Computed values

the reaction Ru(C2H5)Cp(CO)2* → Ru(C2H5)Cp(CO)* + CO* on Ru(0001) precovered with 10.1 O per nm² (1.59 nm² cell) was studied in harmonic transition-state theory on r²SCAN+rVV10//rev-vdW-DF2 (remark: the same calculation in rev-vdW-DF2 missed its lab check on clean surfaces' barriers; any barrier to entering the layer is left out; may be too fast, as any rise to the separated fragments isn't counted), where its log10 of the reactive sticking probability at 300 °C, assuming no blocking by the layer equals 0.0.

Within harmonic transition-state theory on rev-vdW-DF2, the reaction Ir(EtCp)(CO)2* → Ir(EtCp)(CO)* + CO* on Ir(111) precovered with 1.9 (EtCp) per nm² (1.61 nm² cell) (remark: this method missed its lab check on clean surfaces' barriers; may be too fast, as any rise to the separated fragments isn't counted) is found to have a log10 of the reactive sticking probability at 300 °C, assuming no blocking by the layer of 0.0.

the reaction Rh(acac)(cod)* → Rh(cod)* + acac* on Rh(111) precovered with 5.1 O per nm² (1.57 nm² cell, acac: acetylacetonate, cod: 1,5-cyclooctadiene) was studied in harmonic transition-state theory on RPBE//rev-vdW-DF2 (remark: DFT didn't follow the whole path; may be too fast, as any rise to the separated fragments isn't counted), where its log10 of the reactive sticking probability at 300 °C, assuming no blocking by the layer equals -21.3.

the dissociation of adsorbed (CH3)3CNH2 into adsorbed (CH3)3CNH and H on I-precovered Mo(110) (5.3 I atoms per nm²) (1.12 nm² cell) was studied in harmonic transition-state theory on RPBE//rev-vdW-DF2 (remark: the layer rearranges into a higher form than its reference, and a lower one may exist; any barrier to entering the layer is left out; may be too fast, as any rise to the separated fragments isn't counted), where its log10 of the reactive sticking probability at 300 °C, assuming no blocking by the layer equals -19.7.

Within harmonic transition-state theory on rev-vdW-DF2, the reaction Ru(acac)2(CO)2* → Ru(acac)2(CO)* + CO* on Al-terminated RuAl(100) precovered with 11.2 H per nm² (1.61 nm² cell, acac: acetylacetonate) (remark: this method missed its lab check on clean surfaces' barriers; any barrier to entering the layer is left out; may be too fast, as any rise to the separated fragments isn't counted) is found to have a log10 of the reactive sticking probability at 300 °C, assuming no blocking by the layer of 0.0.

the reaction Co(Me-amd)2* → Co(CH3NC(CH3)NCH2)(Me-amd)* + H* on Co/Si-terminated CoSi(100) precovered with 2.6 N(CH3)2 per nm² (1.56 nm² cell, Me-amd: N,N'-dimethylacetamidinate) was studied in harmonic transition-state theory on RPBE//rev-vdW-DF2 (remark: may be too fast, as any rise to the separated fragments isn't counted), where its log10 of the reactive sticking probability at 300 °C, assuming no blocking by the layer equals -29.8.

the reaction Sc(N(CH3)2)3* → Sc(CH3NCH2)(N(CH3)2)2* + H* on Al/Sc-terminated Al3Sc(111) precovered with 10.3 H per nm² (2.03 nm² cell) was studied in harmonic transition-state theory on optB88-vdW//rev-vdW-DF2 (remark: the same calculation in rev-vdW-DF2 missed its lab check on clean surfaces' barriers; may be too fast, as any rise to the separated fragments isn't counted), where its log10 of the reactive sticking probability at 300 °C, assuming no blocking by the layer equals 0.0.

Within harmonic transition-state theory on RPBE//rev-vdW-DF2, the dissociation of SiH3N(CH3)2* into SiH2N(CH3)2* and H* on the Si-terminated C54 TiSi2(111) surface precovered with 8.8 Br atoms/nm² (1.36 nm² cell) (remark: the layer has a lower arrangement that the search missed; the surface itself rearranges; the search may have missed a lower arrangement of the layer; may include a further rebuilding of the surface; the layer is metastable; may be too fast, as any rise to the separated fragments isn't counted) is found to have a log10 of the reactive sticking probability at 300 °C, assuming no blocking by the layer of -22.5.

the reaction SiH3N(CH3)2* → SiH2N(CH3)2* + H* on Si-terminated CoSi2(111) precovered with 3.4 acac per nm² (1.49 nm² cell, acac: acetylacetonate) was studied in harmonic transition-state theory on RPBE//rev-vdW-DF2 (remark: the layer has a lower arrangement that the search missed; the surface itself rearranges; counts from the reactant's rearranged layer; the top may be too high, as its layer is in a higher form than the reactant's; may be too fast, as any rise to the separated fragments isn't counted), where its log10 of the reactive sticking probability at 300 °C, assuming no blocking by the layer equals -34.8.

the reaction MoH2Cp2* → MoH2(Cp)* + (Cp)* on Si-terminated tetragonal MoSi2(112) precovered with 19.4 Mo per nm² (1.65 nm² cell) was studied in harmonic transition-state theory on optB88-vdW//rev-vdW-DF2 (remark: the same calculation in rev-vdW-DF2 missed its lab check on clean surfaces' barriers; the surface itself rearranges; may be too fast, as any rise to the separated fragments isn't counted; DFT didn't follow the whole path), where its log10 of the reactive sticking probability at 300 °C equals 0.0.

Within harmonic transition-state theory on RPBE//rev-vdW-DF2, H loss from Si3H8* to give SiH3SiH2SiH2* and H* on the Si-terminated (10-12) facet of TaSi2 already carrying 15.7 F adatoms per nm² (1.53 nm² cell) (remark: the layer has a lower arrangement that the search missed; the surface itself rearranges; counts from the reactant's rearranged layer; the search may have missed a lower arrangement of the layer; may include a further rebuilding of the surface) is found to have a log10 of the reactive sticking probability at 300 °C, assuming no blocking by the layer of -19.5.

Within harmonic transition-state theory on r²SCAN+rVV10//rev-vdW-DF2, the reaction TiBr4* → TiBr3* + Br* on Al-terminated γ-TiAl(110) precovered with 6.6 C2H5 per nm² (1.37 nm² cell) (remark: the same calculation in rev-vdW-DF2 missed its lab check on clean surfaces' barriers; the barrier may be too high, as the path starts above the reactants' lowest state; the surface itself rearranges; the energy of spin polarization is rev-vdW-DF2's; the layer rearranges into a higher form than its reference, and a lower one may exist; may include a further rebuilding of the surface; the slab's lower magnetic state isn't used; may be too fast, as any rise to the separated fragments isn't counted) is found to have a log10 of the reactive sticking probability at 300 °C, assuming no blocking by the layer of -17.3.

the reaction Al(C2H5)2(hfac)* → Al(C2H5)2* + hfac* on Al/Cu-terminated θ-CuAl2(101) (hfac: hexafluoroacetylacetonate) was studied in harmonic transition-state theory on RPBE//rev-vdW-DF2 (remark: the path may rise further; only an estimate, as no saddle converged), where its log10 of the reactive sticking probability at 300 °C equals -19.3.